Calculated properties

| Compound | Space group | Theory | Remark | Result |
|---|---|---|---|---|
| Sc2SmTl3Te6 | #12 | r2SCAN+rVV10 | 4f levels left out | energy above hull 8 meV/atom; density 6.91 g/cm³; formation energy with spin-orbit coupling -1.093 eV/atom |
| In3Ba9N2 | #194 | r²SCAN | - | net magnetic moment 0.16 μB per atom |
| FeCa2O3Br | #129 | r2SCAN+U+rVV10 | - | field gradient Vzz (Fe) 4.87 ×10²¹ V/m²; field gradient's asymmetry (Fe) 0.00; field gradient Vzz (Br) -0.87 ×10²¹ V/m²; field gradient's asymmetry (Br) 0.00; quadrupole coupling size (Br) 6.47 MHz; highest NQR line (Br) 3.24 MHz |
| CuK3Ge4 | #59 | r²SCAN | - | electrons per atom (filled shells, Ge 4p) 3.0; band centre from the valence band top (filled shells, Ge 4p) -1.88 eV |